Simulation summary

RPBE//rev-vdW-DF2 gives AlCl3 adsorbed on Al/Sc-terminated Al3Sc(111) precovered with 3.0 (Cp) per nm² (2.03 nm² cell) (remark: the same calculation in rev-vdW-DF2 missed its lab check on clean surfaces; the surface itself rearranges; may include a further rebuilding of the surface; the clean surface's cell may differ in width) an adsorption energy difference from the bare surface (positive if weaker) of 0.77 eV.
HSE06-D3(BJ)//r2SCAN+rVV10 gives the etch step (*Ge)2(*SiH)Ge• + Br2(g) → (*Ge)2(*SiH)GeBr + Br(g) (the dangling bond taking Br from Br2) on (100) surface of Si₀.₅Ge₀.₅ in the 2×1 reconstruction with one H at each end of every dimer (computational cell spanning 1.22 nm² in the surface plane) (remark: not checked against measurements; one random arrangement of the alloy; other bonds change too; without the halogen atom's spin-orbit coupling) a reaction energy ΔEr (free reactants → free products) of -1.17 eV.